At the r2SCAN's bands fitted to HSE06's (without spin-orbit coupling) level, cubic magnesium cadmium selenide (MgCd3Se4) (No. 215) (temperature: 600, bands: hse06, carriers: holes, doping: 19) shows a HSE06 energy gap Eg of the underlying band structure of 2.04 eV. According to r2SCAN's bands fitted to HSE06's (without spin-orbit coupling), orthorhombic Zn4TeS3 (No. 31) (temperature: 600, bands: hse06, carriers: holes, doping: 19) has a HSE06 energy gap Eg of the underlying band structure of 2.91 eV. At the r2SCAN's bands fitted to HSE06's (without spin-orbit coupling) level, rhombohedral calcium bismuth selenide (CaBi2Se4) (No. 166) (temperature: 900, bands: hse06, carriers: electrons, doping: 19) shows a HSE06 energy gap Eg of the underlying band structure of 1.31 eV.